Simulation summary

[r2SCAN+D3(BJ)] Hf2SnGeO8 (space group C222): formation energy = -2.74 eV per atom
[HSE06 hybrid DFT] Ag2Ga2SSe3 (space group C2): formation energy = -0.59 eV per atom
[SG4] HfV2Ga4 (space group I4/mmm): formation energy = -0.44 eV per atom
[r2SCAN+SOC] Ca2SrCl6 (space group P-62m): formation energy = -2.72 eV per atom
[r2SCAN+D3(BJ)] SnWMoS6 (space group Cm): formation energy = -0.65 eV per atom
[DFT (PBEsol)] InCu2Bi (space group Pmmn): formation energy = 0.06 eV per atom
[DFT (PBEsol)] Cr3Mo2WB6 (space group C2): formation energy = -0.52 eV per atom
[optB88-vdW] HfMoGaC (space group P-3m1) (remark: doubtful: it includes the strain energy of another functional's geometry): formation energy = -0.51 eV per atom
[vdW-DF3-opt1] C3ClN (space group P2_1/m): formation energy = 0.65 eV per atom
[r2SCAN meta-GGA] Y2Si2S7 (space group C2/m): formation energy = -1.39 eV per atom
[DFT-LDA] Na2MnGeS4 (space group I-4) (remark: doubtful: it includes the strain energy of another functional's geometry): formation energy = -0.74 eV per atom
[MACE-MPA-0 (machine-learned potential)] Nb6SnBi (space group Pm-3): formation energy = -0.11 eV per atom
[MACE-MPA-0 (machine-learned potential)] MgLa2SiO6 (space group I4/m): formation energy = -3.30 eV per atom
[AM05] Co2Ag3 (space group R-3m) (remark: doubtful: it includes the strain energy of another functional's geometry): formation energy = 0.40 eV per atom
[DFT (PBEsol)] YLu3Zr2P6 (space group Amm2) (remark: doubtful: it relaxed to a cell whose proportions differ from the given one's by over 8%): formation energy = -1.57 eV per atom
[DFT-LDA] CaGe2O5 (space group P-1) (remark: doubtful: it includes the strain energy of another functional's geometry): formation energy = -2.42 eV per atom
[DFT-LDA] Mo2SiGe3 (space group C2) (remark: doubtful: it includes the strain energy of another functional's geometry): formation energy = -0.21 eV per atom
[HSE06 hybrid DFT] CdHgZn5O7 (space group R3m): formation energy = -1.21 eV per atom
[DFT-LDA] CsMgH3 (space group R-3m): formation energy = -0.39 eV per atom
[PET-OMat-S (machine-learned potential)] SrYAu2Ga2 (space group P-3m1): formation energy = -0.76 eV per atom
[MACE-MPA-0 (machine-learned potential)] Ca2SrZr2O7 (space group I4/mmm): formation energy = -3.25 eV per atom
[HSE06 hybrid DFT] LaAlTa2O8 (space group Imm2): formation energy = -3.07 eV per atom
[r2SCAN meta-GGA] iron thiogallate (space group P-42m) (remark: not the ground state): formation energy = -0.77 eV per atom
[r2SCAN meta-GGA] Ga2Al2N3P (space group P3m1): formation energy = -0.81 eV per atom
[rev-vdW-DF2] Sr2Ca2IBr7 (space group Cm): formation energy = -2.31 eV per atom
[MACE-MPA-0 (machine-learned potential)] Mg2RuIn (space group P6_3/mmc): formation energy = -0.08 eV per atom
[vdW-DF-C09] HfTiPd2Cu2Al2 (space group P-4m2) (remark: doubtful: it includes the strain energy of another functional's geometry): formation energy = -0.56 eV per atom
[WC] Ag3Si2 (space group R-3m): formation energy = 0.18 eV per atom
[r2SCAN meta-GGA] TaCo2B4 (space group Immm): formation energy = -0.48 eV per atom
[DFT-LDA] InGa3SbAs3 (space group Pm) (remark: doubtful: it includes the strain energy of another functional's geometry): formation energy = -0.17 eV per atom
[optB88-vdW] Pd3Cd2 (space group I4/mmm) (remark: doubtful: it includes the strain energy of another functional's geometry): formation energy = -0.33 eV per atom
[DFT-LDA] NbAu6Ga (space group P4/mmm) (remark: doubtful: it includes the strain energy of another functional's geometry): formation energy = 0.03 eV per atom